Li2LuYSe4 (space group P2/m) | DFT-PBEsol | formation enthalpy: -1.7 eV/atom
AuLi (space group Pmma) | hybrid DFT (HSE06) | formation enthalpy: -0.5 eV/atom